DFT results

KNa₂P (R3m, rhombohedral) by PET-MAD-S 1.6 (machine-learned potential) => lowest optical phonon at the zone centre (negative if imaginary) 72.49 cm⁻¹
Cd₄HgZnSe₆ (P3m1, trigonal) by GGA-PBEsol => lowest optical phonon at the zone centre (negative if imaginary) 18.26 cm⁻¹
OsO₂F₄ (P6₁, hexagonal), +0.5% biaxial strain in the (0001) plane by PET-OMAD-S+D3(BJ) (machine-learned potential) => lowest optical phonon at the zone centre (negative if imaginary) 10.70 cm⁻¹
RuCuPtAl (F4̄3m, cubic) by PET-OMat-S (machine-learned potential) => lowest optical phonon at the zone centre (negative if imaginary) 111.8 cm⁻¹
CoNi₂Ga (P4/mmm, tetragonal) by GGA-PBEsol => lowest optical phonon at the zone centre (negative if imaginary) 163.1 cm⁻¹
V₄MnIr₅ (P4/mmm, tetragonal) by MACE-MPA-0 (machine-learned potential) => lowest optical phonon at the zone centre (negative if imaginary) 45.19 cm⁻¹
HfRuGa₂ (Cmcm, orthorhombic) by GGA-PBEsol => lowest optical phonon at the zone centre (negative if imaginary) -50.97 cm⁻¹
Mn2Ta2CSi2 (I4/mmm) by r²SCAN (remark: doubtful) => lowest optical phonon at the zone centre (negative if imaginary) 108.2 cm⁻¹
Pd5PbP (P4/mmm) by PET-OMAD-S (machine-learned potential) => lowest optical phonon at the zone centre (negative if imaginary) 72.66 cm⁻¹
ordered Hg₀.₂Zn₀.₈S₀.₄Te₀.₆ (R3m, rhombohedral) by Stillinger-Weber (force field) => lowest optical phonon at the zone centre (negative if imaginary) 32.56 cm⁻¹
LaCdGa2Al4 (P4/mmm) by GGA-PBEsol => lowest optical phonon at the zone centre (negative if imaginary) 43.20 cm⁻¹
SrMgZn₂Ga₂ (P3̄m1, trigonal) by PET-OMat-S (machine-learned potential) => lowest optical phonon at the zone centre (negative if imaginary) 55.95 cm⁻¹
Pt₂Al₃ (P3̄m1, trigonal), +2.4% uniaxial strain along [0001] by MEAM (force field) => lowest optical phonon at the zone centre (negative if imaginary) 128.5 cm⁻¹
ordered In₀.₅Al₀.₅BN₂ (I4̄2m, tetragonal) by GGA-PBEsol => lowest optical phonon at the zone centre (negative if imaginary) 248.5 cm⁻¹, mean electronic relative permittivity 5.883, long-wavelength refractive index (mean over directions) 2.425, birefringence (extraordinary less ordinary index) 0.070
C9H6FNO3Se (P-1) by rVV10 => lowest optical phonon at the zone centre (negative if imaginary) 33.99 cm⁻¹
YTi3N4 (P63/mmc) by GGA-PBEsol => lowest optical phonon at the zone centre (negative if imaginary) 87.53 cm⁻¹